Calculated properties

r²SCAN predicts that tetragonal Ba2PdPt3Sb4 (P-4m2) has a density of 9.91 g/cm³.